DFT results

DFT (LDA) gives LaZrPd<sub>2</sub> in P4/mmm an electronic density of states near the Fermi level (within about 0.2 eV) of 0.997 states/eV per atom and a mean Fermi speed of 3.652 10⁵ m/s.